formula	space group	case	functional	computed E_g [eV]
SnFeSi	I4/mmm, tetragonal	-	hybrid DFT (HSE06)	0.00
LiTa2	P21/m, monoclinic	at 5 GPa	DFT (PBEsol)	0.00
La2SeSCl2	Pmn21, orthorhombic	-	HISS+SOC	2.62
chalcopyrite ZnSiN2	-	-	hybrid DFT (HSE06)	4.65
AuScMg2	P4mm, tetragonal	-	hybrid DFT (HSE06)	0.00
InSc2C	R3m, rhombohedral	-	DFT (PBEsol)	0.00
RhAg2RbF6	R-3, rhombohedral	+1.6% biaxial strain in the (11-20) plane, other dimensions held	hybrid DFT (HSE06)	3.61
Cs2MgH4	I4/mmm	+1.6% uniaxial strain along [100], other dimensions held	DD-RSH-CAM	5.13
V4SiSe8	F-43m, cubic	-	DFT (r2SCAN)	0.00
InHf3N4	Pm-3m, cubic	-	hybrid DFT (HSE06)	0.00
SnSi7	Pmm2, orthorhombic	on the lattice of GeSi7	M11	4.62
HfSnO4	P2/c	-	hybrid DFT (HSE06)	5.22